Calculated properties

| Crystal | Theory | Log10 of the holes per cm³ | Log10 of the compensating charge per cm³ | Supersaturation [eV] |
|---|---|---|---|---|
| Al-doped 4H-SiC (10^17 cm⁻³) grown at 2175 °C with an anion share of 1 | VASP (PBEsol with hybrid band edges) | 15.16 | 14.93 | -2.22 |